[r2SCAN ΔSCF on r2SCAN+rVV10 geometries] 0.25 ML O(fcc)/Ir(111)-(2×2), Ir atom (bonded to 5 C, and to O and 3 Ir of the surface) of intact adsorbed (1,3-cyclohexadiene)(methylcyclopentadienyl)iridium, surface concentration Γ = 0.98 nm⁻² (remark: its lab check passed, but had no case like this; partly dissociated, with a bond stretched by over 18%; a bond of the surface opens; less sure for a transition metal in a compound): Ir 4f7/2 core-level binding energy relative to E_F (calibrated against one experimental peak) = 61.16 eV, binding energy offset of the iridium 4f7/2 photoemission peak from the substrate's own peak = 0.35 eV, initial-state component of the Ir 4f7/2 binding energy shift with respect to the substrate line = -0.22 eV, final-state relaxation term in BE(Ir 4f7/2) − BE(substrate Ir 4f7/2) = 0.57 eV